[r2SCAN with HSE06 band edges] Ca(N3)2 (space group Fddd), C on N's site, site 16g at 0.12 0.12 0.5, in equilibrium with the phases into which the crystal would decompose (remark: further charges may be stable): formation energy at the VBM for charge state 0 = 1.89 eV, formation energy at the VBM for charge state -1 = 4.27 eV
[PBE0] monoclinic HZO (HfZrO4) (space group Pc, No. 7), (Si_{Hf}–Si_{Hf}) defect complex, ordered arrangement of the alloy atoms (remark: the host may rearrange around Si_Hf–Si_Hf(+2)): ε(+/2+) − Ev = 1.12 eV